Calculated properties

We ran r2SCAN+rVV10 on CClY [C2/m, monoclinic] and found that its root-mean-square Fermi velocity is 7.13 10⁵ m/s, its lowest plasma frequency of any direction is 0.41 eV, its highest plasma frequency of any direction is 5.52 eV and its mean plasma frequency within the layers is 4.84 eV.
We ran r²SCAN on BiRuSeZr$_6$ [P$\bar{6}$, hexagonal] and found that its logarithmic mean energy of the phonons that couple is 12.9 meV, its London penetration depth without defects in r2SCAN is 78 nm, its coherence length without defects in r2SCAN is 124 nm, its spread of the superconducting gap over the Fermi surface in r2SCAN is 41 % and its product of λ and the phonons' mean square energy in r2SCAN is 142 meV².
We ran phonons at Γ and the response to a field (r2SCAN) on Be$_2$S$_3$Zn [Cmc2$_1$, orthorhombic] and found that its static permittivity, as AMSET was given it is 7.7 and its polar phonon's effective energy is 53 meV.
When Cl$_4$GaLi [I$\bar{4}$, tetragonal] (gap: HSE06, wavelength: 589, thickness: 500) is calculated with r2SCAN+rVV10 with independent particles and HSE06's gap, the spread of the onset of absorption between polarisations is 0.02 eV, the absorption coefficient at 589 nm is 0.00 per μm, the electronic permittivity by independent particles is 2.80 and the Abbe number is 45.5.
When GeSe$_2$ [Pna2$_1$, orthorhombic] is calculated with r2SCAN+D4, the volume is 27.0 Å³/atom.
We ran PBEsol, for the best-conducting or the mean polarisation on SSc$_4$Se$_4$ [I4/m, tetragonal] (wavelength: 633, thickness: 200) and found that its energy of the lowest plasmon for the best-conducting or the mean polarisation is 1.32 eV.
When LiMg [Fd$\bar{3}$m, cubic] is calculated with r²SCAN, the net moment is 0.00 μB/atom.
We ran HSE on Zn4In3N5F2 [I-4m2] and found that its computed least direct gap is 1.43 eV.
We ran r²SCAN on InLiN$_2$Sr [P2/m, monoclinic] and found that its energy of formation is -0.51 eV/atom.
We ran HSE on LiO$_2$Ta [P6$_3$/mmc, hexagonal] and found that its energy above competing phases is -33 meV/atom.
We ran r2SCAN+rVV10 on AcClF$_4$Pb [R3m, rhombohedral] and found that its density is 7.26 g/cm³, its energy above competing phases is 93 meV/atom and its cohesive energy is 5.13 eV/atom.
When AsHgPTh [P3m1, trigonal] is calculated with HSE (remark: without LO-TO splitting), the top optical phonon is 313 cm-1.
We ran GGA-PBEsol on CNNb$_2$ [P$\bar{6}$m2, hexagonal] and found that its phonon-limited resistivity at 300 K is 18.7 μΩ cm.
When V2Ga5 [P4/mbm] is calculated with r2SCAN+rVV10, the net moment is 0.00 μB/atom.
We ran HSE on Tl3MoO4(HSeO3)·2H2O [P1] and found that its computed band gap is 4.24 eV.
When Li2ZnF4 [I-42m] is calculated with rev-vdW-DF2, the energy of formation is -2.71 eV/atom.